{"compound": "PbGeO₃", "space_group": "#161", "system": "neutral Ge-on-Pb antisite (Ge_Pb), calculated in a cell of 30 atoms", "method": "DFT-PBE", "mean outward relaxation of the nearest neighbours around the defect [Å]": -0.019, "maximum atomic displacement in the host lattice [Å]": 0.210}
{"compound": "NaS₂", "space_group": "#122", "system": "neutral vacant Na site (Va_Na) (4-fold site), calculated in a cell of 24 atoms", "method": "DFT-PBE", "mean outward relaxation of the nearest neighbours around the defect [Å]": 0.073, "maximum atomic displacement in the host lattice [Å]": 0.325}
{"compound": "MoTaN₂", "space_group": "#156", "system": "neutral vacant N site (Va_N) (site 3 of 4), calculated in a cell of 32 atoms", "method": "DFT-PBEsol", "mean outward relaxation of the nearest neighbours around the defect [Å]": 0.003, "maximum atomic displacement in the host lattice [Å]": 0.073}
{"compound": "Sn₂CSi₅", "space_group": "#35", "system": "neutral vacant Sn site (Va_Sn), calculated in a cell of 32 atoms", "method": "DFT-PBEsol", "mean outward relaxation of the nearest neighbours around the defect [Å]": -0.260, "maximum atomic displacement in the host lattice [Å]": 0.618}
{"compound": "Cd3SeTe2", "space_group": "P3m1", "system": "neutral Cd vacancy (next to 1 Se and 3 Te), 24-atom cell", "method": "DFT-PBE", "mean outward relaxation of the nearest neighbours around the defect [Å]": -0.212, "maximum atomic displacement in the host lattice [Å]": 0.213}
{"compound": "ordered Ge₂.₅Si₀.₅N₄", "space_group": "#82", "system": "neutral vacant N site (Va_N) (next to 3 Ge), calculated in a cell of 28 atoms", "method": "DFT-PBE", "mean outward relaxation of the nearest neighbours around the defect [Å]": -0.104, "maximum atomic displacement in the host lattice [Å]": 0.190}
{"compound": "half-Heusler MgLiAs", "system": "neutral Mg-on-Li antisite (Mg_Li), calculated in a cell of 48 atoms", "method": "DFT (r2SCAN)", "mean outward relaxation of the nearest neighbours around the defect [Å]": -0.021, "maximum atomic displacement in the host lattice [Å]": 0.071}
{"compound": "BiSb3S2Te4", "space_group": "P1", "system": "neutral Te-on-S antisite (3-fold site), 30-atom cell", "method": "DFT (LDA)", "mean outward relaxation of the nearest neighbours around the defect [Å]": 0.084, "maximum atomic displacement in the host lattice [Å]": 0.103}
{"compound": "Hf₃Ge₃N₈", "space_group": "#44", "system": "neutral vacant Ge site (Va_Ge) (5-fold site), calculated in a cell of 28 atoms", "method": "DFT (r2SCAN)", "mean outward relaxation of the nearest neighbours around the defect [Å]": 0.559, "maximum atomic displacement in the host lattice [Å]": 0.742}
{"compound": "CuEuAs", "space_group": "#194", "system": "neutral vacant As site (Va_As), calculated in a cell of 24 atoms", "method": "DFT (LDA)", "mean outward relaxation of the nearest neighbours around the defect [Å]": -0.013, "maximum atomic displacement in the host lattice [Å]": 0.030}
{"compound": "sillimanite (Al₂SiO₅)", "space_group": "#62", "system": "neutral vacant Al site (Va_Al) (4-fold site), calculated in a cell of 32 atoms", "method": "DFT-PBEsol", "mean outward relaxation of the nearest neighbours around the defect [Å]": 0.103, "maximum atomic displacement in the host lattice [Å]": 0.286}
{"compound": "ordered Sb₂Se₀.₅Te₂.₅", "space_group": "#2", "system": "neutral vacant Sb site (Va_Sb) (next to 1 Se and 5 Te), calculated in a cell of 30 atoms", "method": "r2SCAN+D3(BJ)", "mean outward relaxation of the nearest neighbours around the defect [Å]": -0.019, "maximum atomic displacement in the host lattice [Å]": 0.221}
{"compound": "In₂Sc₂YN₅", "space_group": "#160", "system": "neutral Y-on-In antisite (Y_In) (site 1 of 2), calculated in a cell of 30 atoms", "method": "DFT (r2SCAN)", "mean outward relaxation of the nearest neighbours around the defect [Å]": 0.029, "maximum atomic displacement in the host lattice [Å]": 0.051}
{"compound": "ordered Mg₀.₂Zn₀.₈O", "space_group": "#160", "system": "neutral vacant O site (Va_O) (site 4 of 5), calculated in a cell of 30 atoms", "method": "DFT-PBE", "mean outward relaxation of the nearest neighbours around the defect [Å]": -0.180, "maximum atomic displacement in the host lattice [Å]": 0.250}
{"compound": "CoFeLa₂Si₂", "space_group": "#115", "system": "neutral Si-on-Fe antisite (Si_Fe), calculated in a cell of 24 atoms", "method": "DFT-PBE", "mean outward relaxation of the nearest neighbours around the defect [Å]": 0.115, "maximum atomic displacement in the host lattice [Å]": 0.123}
{"compound": "InMnNi₂", "space_group": "#225", "system": "neutral vacant Mn site (Va_Mn), calculated in a cell of 32 atoms", "method": "DFT-PBEsol", "mean outward relaxation of the nearest neighbours around the defect [Å]": 0.044, "maximum atomic displacement in the host lattice [Å]": 0.050}